First-principles data

compound, space group, case, theory, result, expt.
Zr2CrZn, P4/mmm, "(110) surface, 6.9 Å film", HSE06, density of states within about 0.2 eV of the Fermi level 0.411 states/eV per atom; spin polarisation near the Fermi level -42.29 %; largest spin moment on one atom 3.741 μB, -
orthorhombic As2S5, "Fdd2, no. 43", "Te at the S position (next to 2 As), 10% Te-doped", DD-RSH-CAM+SOC, calculated widest gap near the Fermi level 3.515 eV; calculated gap between filled and empty levels 3.515 eV, undoped As2S5 (amorphous): optical gap = 2.2 eV (optical absorption edge)